Compound & Symmetry & Case & Method & Remark & Result \\
\hline
low-density a-InGaZnO4 (5.53 g/cm³) with interstitial H & - & realization no. 3 of the 168-atom cell & r²SCAN + transition-state theory & a learned potential made the glass; not checked against measurements & H/D diffusivity ratio, D_H/D_D, at 100 °C 1.3; H/D diffusivity ratio, D_H/D_D, at 200 °C 1.3; H/D diffusivity ratio, D_H/D_D, at 300 °C 1.3; H/D diffusivity ratio, D_H/D_D, at 400 °C 1.3 \\
clean NiSi(010) slab (Miller indices referred to the Pnma cell with b shortest) & - & In atom (in CH3In; bonded to C, and to 2 Ni and 2 Si of the surface) of reacted InMe3 (split into CH3In (on Ni and Si) and 2 × CH3 (on Si)), adsorption density 0.89 nm⁻² & r²SCAN on r²SCAN+rVV10 geometries & the thin slab distorts; the surface is metastable, as it has a lower form; other products may be lower & net Bader charge of the indium atom in the ground state 0.71 e; Q_Bader of In (final state, incl. core-hole charge) 0.67 e; increase in the adsorbate's Bader electron population with the core hole (an overestimate of the charge transfer) 1.03 \\
C2* → 2 C* on the N/Ti-terminated TiN(100) surface & - & - & optB88-vdW//rev-vdW-DF2 & not checked against measurements & reaction energy at infinite separation of the adsorbed species 1.16 eV \\
wurtzite Al0.75Sc0.25N containing 16.7 at.% gadolinium relative to total cations & - & σ = 0, monodomain, single SQS configuration, Al28Sc12Gd8N48 & r²SCAN+rVV10 & not checked against measurements & piezoelectric tensor component e33 2.34 C m⁻²; piezoelectric tensor component e31 -0.72 C m⁻²; piezoelectric tensor component e15 -0.34 C m⁻²; e31,f -2.17 C m⁻² \\
Cu & Fm-3m & Mo_Cu + C_i defect complex, supercell of 108 sites, pair distance 1.88 Å, 4 shared host neighbours, C with 5 neighbouring Cu & PBEsol on rescaled r²SCAN geometries & not checked against measurements & E_bind (> 0 attractive, < 0 repulsive) 1.230 eV \\
single lithium adatom on a suspended hexagonal SiO2 bilayer without defects & - & - & r²SCAN+rVV10 & this method missed its lab check & binding energy at the most stable site, relative to the free atom (positive = bound) 0.32 eV; saddle-point energy for permeation relative to the free atom 0.20 eV; energy change on moving one Li atom from the bulk to its most stable site 1.30 eV; transition-state energy for passing through the sheet, relative to bulk Li 1.82 eV \\
CCHCHCHC(C)O(ads) on Ir(211) & - & - & rev-vdW-DF2 & - & net atoms-in-molecules (AIM) charge of the adsorbate -0.82 e; work function change upon adsorption at one adsorbate per 1.09 nm² -0.18 eV; highest unscaled harmonic adsorbate frequency ω_max 3027 1/cm \\
ligand exchange [Ge(OH)6]²⁻ + C6H6O2 → [Ge(C6H4O2)(OH)4]²⁻ + 2 H2O in water & - & ligand, in any protonation state: catecholate & ωB97M-V/C-PCM//B3LYP-D4 with no outer waters & not checked against measurements, and ωB97M-V/SMD's mean absolute error on binding constants is 8.1 log units & log10 equilibrium constant (25 °C) 15.5 \\
Ga substituting for one Zr atom at a depth of 4.3 Å in Si-terminated ZrSi2(021) & - & axes c < a < b & BEEF-vdW on rescaled rev-vdW-DF2 geometries & the same calculation in rev-vdW-DF2 missed its lab check on pure metals & substitution energy of Ga for Zr (Ga referenced to gas-phase GaH3 minus 3/2 H2, Zr to solid Zr) 3.28 eV \\
(310) twin boundary in the monoclinic phase of HfO2 & - & - & r2SCAN meta-GGA & not checked against measurements & bulk work of separation W_sep for the same planes as the GB 4.73 J m⁻² \\
AlNb2C MAX phase & - & - & r²SCAN + Boltzmann transport & this method missed its lab check & electron-phonon resistivity at 295 K along [100] 11.9 μΩ·cm; c-axis phonon-limited resistivity at 295 K 58.5 μΩ·cm; orientationally averaged phonon-limited resistivity at 295 K 16.2 μΩ·cm \\
SiI4 on the Co/Si-terminated (100) surface of CoSi & - & - & RPBE//rev-vdW-DF2 & the same calculation in rev-vdW-DF2 missed its lab check; an adsorbate has partly split & adsorption energy E_ads (negative = bound) -1.45 eV; formation energy E_f with respect to gaseous HI, SiH4 and H2 -3.77 eV \\
α-cristobalite SiO2(101) with 4.9 single silanols per nm² & - & band of the Si-O stretch of OH bonded to Si (mixed with the motion of the slab's own bonds; the 2nd highest in wavenumber of 3 such; one mode per cell) at the reacting site after the step O-H* + Si(nPr)(OMe)3 → O-Si(nPr)(OMe)2* + MeOH, 1.6 nm² cell & rev-vdW-DF2 & such values missed their lab check in r2SCAN+rVV10; the product may have lower forms & vibrational frequency in the harmonic approximation 925 1/cm \\
amorphous oxide of indium, gallium and zinc, metal atomic ratio 4:1:1 & - & - & TASK & a learned potential made the glass; not checked against measurements & electron effective mass (mean) 0.263 m₀ \\
bare α-Al2O3(0001) & - & reacted MoF6 (split into F4Mo (on Al and O) and 2 × F (on Al)), coverage 0.73 per nm² & r²SCAN on r²SCAN+rVV10 geometries & other products may be lower & adsorbate-induced VL shift vs. the surface before adsorption 1.31 eV \\
wurtzite AlN(0001) thin-film capacitor with its top and bottom Pt(111) electrodes shorted together & - & 16-cation-layer film, fcc Pt electrodes strained to the film's lattice, monodomain, sharp interfaces & PBEsol on r²SCAN+rVV10 geometries & the same calculation in HSE06 missed its lab check; an electrode reconstructed & electron barrier height for polarization directed away from the interface 2.98 eV; Schottky barrier for electrons Φ_Bn (P toward the contact) 2.96 eV; Φ_p (P pointing away from the interface) 1.24 eV; depth of the valence-band maximum below the electrode Fermi level (P toward the interface) 1.26 eV \\
β-Si3N4(0001) with surface densities of 6.0 NH2/nm² and 6.0 NH/nm² & - & etch step (*N)2(*NH)Si(OH) + HCOOH(g) → (*N)2Si(OCHO)(OH)···*NH2 (HCOOH adding across the Si-N back bond (to *NH)), simulation cell with a 1.50 nm² cross-section parallel to the surface & rev-vdW-DF2//r²SCAN+rVV10 & not checked against measurements & E_ads of the reactant prior to reaction (more negative = stronger binding) -0.74 eV \\
gas-phase dissociative electron attachment e⁻ + SnMe2(SiH3) → SnMe(SiH3) + CH3⁻ & - & - & PBE0-D3(BJ)//ωB97X-D3(BJ) & not checked against measurements & 0 K thermochemical limit for the reaction 1.90 eV \\
amorphous indium-zinc oxide (1:1 In:Zn) & - & In atom (bonded to 5 O and 1 H; to 6 O without the defect; 1.97 Å from the defect) at an O vacancy holding one H (charge +1; as H on metal; the missing O was bonded to 1 In and 3 Zn; nearest metals Zn at 1.7 Å, In at 2.2 Å, Zn at 2.4 Å, Zn at 2.5 Å and In at 3.3 Å) & r2SCAN meta-GGA & not checked against measurements; a learned potential made the glass; without the cell's charged background, about 0.2 eV higher per unit of positive charge; with the core hole its sign may differ & In 1s BE shift (initial state only) vs. mean In BE of the defect-free film 0.29 eV; initial-state chemical shift of the In 1s XPS binding energy from the same atom's defect-free value 0.24 eV \\
wurtzite Al0.83Sc0.17N containing 2.08 at.% gadolinium relative to total cations & - & no applied stress, one SQS realization with cell contents Al39Sc8GdN48 & r²SCAN+rVV10 & - & (Z*_11 + Z*_22)/2 of N, mean, with axis 3 along c -2.66 e; mean BEC of N along c -2.82 e \\
β-ZrF4(100) slab & - & ligand transfer F* + Si(CH3)4 → CH3* + SiF(CH3)3, which hands CH3 to a top Zr atom (originally bonded to 6 F), simulation cell with a 1.54 nm² cross-section parallel to the surface & transition-state theory on r²SCAN+rVV10 & this method missed its lab check on barriers; a lower path may exist & log10 of the surface reaction rate constant in s⁻¹ at 150 °C, from the adsorbed state -6.4; log10 of the surface reaction rate constant in s⁻¹ at 250 °C, from the adsorbed state -3.0; log10 of the surface reaction rate constant in s⁻¹ at 350 °C, from the adsorbed state -0.7 \\
monoclinic ZrO2 & - & vacancy on the oxygen sublattice (V_O), 4-fold Zr-coordinated O site, mean distance 2.21 Å, total magnetic moment 0 μB for q = 0 and 1 μB for q = -1 & DD-r²SCAN + one-dimensional multiphonon theory with HSE06 coupling & from an extrapolated curve; near or past the s-wave limit, so it only shows fast capture; such values missed their lab check badly, and real capture can be far faster & direct nonradiative multiphonon electron capture cross section at T = 300 K, initial charge state 0 3.2e-14 cm² \\
an isolated pair of neutral Cs and Bi atoms & - & lowest electronic state found, relative to the separate atoms & scalar-relativistic PBE0 & not checked against measurements; lacks spin-orbit coupling, which matters here & energy relative to the separated atoms at R = 1.2 Å 179.3 eV; energy relative to the separated atoms at R = 1.3 Å 123.5 eV; energy relative to the separated atoms at R = 1.4 Å 86.27 eV; energy relative to the separated atoms at R = 1.5 Å 60.77 eV; energy relative to the separated atoms at R = 1.6 Å 42.91 eV; energy relative to the separated atoms at R = 1.8 Å 21.25 eV \\
amorphous TiO2 with 4.1 OH per nm² & - & reaction O-H* + Ru(tmm)(CO)3 → O-Ru(CO)3(tmm·H)* (Ru(tmm)(CO)3 = tricarbonyl(trimethylenemethane)ruthenium) at a full inhibitor layer of butanethiol (bound by BuSH + OH* → C4H9S* + H2O; 2.7 per nm²), less one molecule per cell,, 1.46 nm² cell & r²SCAN+rVV10 & one patch of a glass that a learned potential made & r‡(H–C) for the reacting atoms 1.31 Å; r‡(Ru–O) for the reacting atoms 3.13 Å; r‡(O–H) for the reacting atoms 1.43 Å; r‡(Ru–C) for the reacting atoms 2.40 Å \\
Al-doped m-Hf0.5Zr0.5O2 (P21/c), 6.25 cat% Al, with 1.56% compensating O vacancies & - & in-plane lattice fixed to the polar phase's (111) plane at -2% biaxial strain, most stable orientation of this phase, one Hf15Zr15Al2O63 special quasirandom structure & r²SCAN+rVV10 & the monoclinic phase is strongly distorted & effective coordination number of O 3.1; mean bond length of oxygen atoms 2.097 Å \\
gaseous TiCl(NMe2) & - & name: chloro(dimethylamido)titanium & ωB97X-D3(BJ) & - & Hirshfeld charge of the titanium atom 0.41 e; Hirshfeld charge of the chlorine atom -0.29 e; Hirshfeld charge of the dimethylamido group -0.11 e; Hirshfeld ρ_s(Ti) 1.91; Hirshfeld ρ_s(Cl) 0.02; Hirshfeld spin population of the NMe2 group 0.07 \\
initially clean Ge(100)-p(2×2) with buckled dimers after adsorption of 1.6 F atoms per nm² & - & reaction HF(g) → F(surface) + 1/2 H2(g), simulation cell with a 1.28 nm² cross-section parallel to the surface & r²SCAN+rVV10 & this method missed its lab check on metals & mean reaction energy between zero coverage and this coverage -1.00 eV \\
O-deficient site (V_O) with added N close to the a-HfO2/a-InGa3Zn2O8 interface & - & 6.3 Å into the a-InGa3Zn2O8 from interface 1 & r2SCAN meta-GGA & one site in one model; a nearby site is lower; a lower state of another sort isn't counted; a lower structure may be missing; not checked against measurements & dissociation energy for release of a free N atom, E_F = E_VBM of a-InGa3Zn2O8 2.51 eV; N binding energy with E_F at midgap of a-InGa3Zn2O8 (free-atom reference, positive = bound) 3.67 eV \\
gas-phase ion-pair formation e⁻ + B(SiMe3)Cl2 → B(SiMe3)Cl⁺ + Cl⁻ + e⁻ & - & - & B2GP-PLYP-D3(BJ)//ωB97X-D3(BJ) & not checked against measurements & 0 K thermochemical limit for the reaction 7.79 eV \\
3L MoS2 (AbA/CaC/AcA) & - & bottom-up stacking notation, uppercase anions & optB86b-vdW & not checked against measurements & a (constrained to the monolayer lattice constant a_ML) 3.161 Å; interlayer E_bind (per interface) 25.23 meV/Å²; electrostatic potential offset between vacuum plateaus (top minus bottom) 59.1 mV; out-of-plane dipole moment per unit area P_2D (positive upward) 0.523 pC/m \\
wurtzite Al0.67Sc0.33N containing 8.33 at.% yttrium relative to total cations & - & no applied stress, one SQS realization with cell contents Al28Sc16Y4N48 & HSE06 hybrid DFT & not checked against measurements & a-axis length 3.328 Å; unit-cell parameter c 5.022 Å \\
CoSi2 & Fm-3m & unsupported (110) film with a thickness of 1.88 nm, made, conduction along [1-10] at 300 K, 10 atomic planes thick & PBEsol on rescaled r²SCAN geometries & not checked against measurements & ballistic conductance per unit width at E − E_F = -0.2 eV 16.7 G₀/nm; ballistic conductance per unit width at E − E_F = -0.1 eV 16.2 G₀/nm; ballistic conductance per unit width at E − E_F = +0.1 eV 16.1 G₀/nm; ballistic conductance per unit width at E − E_F = +0.2 eV 15.2 G₀/nm \\